According to HSEsol, InGa$_{2}$PAs$_{2}$ (P3m1) has a calculated widest band gap in the vicinity of the Fermi level of 0.547 eV and a calculated ε(lowest unoccupied) − ε(highest occupied) of 0.547 eV.
At the DFT (PBEsol) level, a neutral N-site vacancy (site 4 of 4) in Ga$_{2}$AlN$_{2}$P (Cm) (24 atoms per supercell, pure elements as reference) shows a formation energy of 2.60 eV.
At the DFT (PBEsol) level, an Au-on-Mg substitution (site 2 of 2) in ordered Mg$_{0.4}$Zn$_{0.6}$O (Cm) (16.7% Au doping) shows a M$_{tot}$ per cell of 0.926 μB and a largest local spin magnetic moment μ$_{spin}$ of 0.298 μB.
According to r2SCAN meta-GGA, the (110) surface of MnNiAlSi (F$\bar{4}$3m) (4.0 Å thick film) (remark: doubtful: it includes the strain energy of another functional's geometry) has a γ$_{surf}$ of 1.00 J/m^2.